r2SCAN meta-GGA gives the V_Ru–He complex in ruthenium(IV) oxide in P42/mnm (He at a site neighboring 6 O) (remark: run without spin, though r2SCAN would give the crystal moments) a Bader charge on He of -0.02 e and a QTAIM atomic basin volume of He of 6.1 Å^3.
r2SCAN+rVV10 predicts that one He atom in non-crystalline TiSi2O6 (at one cell's bottleneck, in a ring of 1 Ti, 7 Si and 8 O atoms, centred 1.73 Å from the nearest atom of the undisturbed glass, closest contact He to O 2.40 Å, at the transition state) (remark: a learned potential made the glass) has a Bader charge on He of -0.02 e, a Δr_max of the host atoms of 0.97 Å and a ΔE_strain of the amorphous host of 0.08 eV.
r2SCAN meta-GGA gives He trapped at a vacancy of Ni in Ni2Si in Pnma (the lowest of the inequivalent Ni sites, He next to 5 Si and 8 Ni) a Bader charge on He of -0.11 e and a QTAIM atomic basin volume of He of 4.8 Å^3.